First-principles data

r²SCAN run on rhombohedral germanium telluride (R3m), polar rhombohedral phase, uniaxial tensile stress along [101̄1], lateral stresses relaxed finished: separation of the germanium–tellurium neighbours most extended by the load at 0% applied tensile strain = 3.297 Å, separation of the germanium–tellurium neighbours most extended by the load at 1% applied tensile strain = 3.325 Å, separation of the germanium–tellurium neighbours most extended by the load at 2.5% applied tensile strain = 3.368 Å, separation of the germanium–tellurium neighbours most extended by the load at 5% applied tensile strain = 3.441 Å, separation of the germanium–tellurium neighbours most extended by the load at 7.5% applied tensile strain = 3.513 Å, separation of the germanium–tellurium neighbours most extended by the load at 10% applied tensile strain = 3.587 Å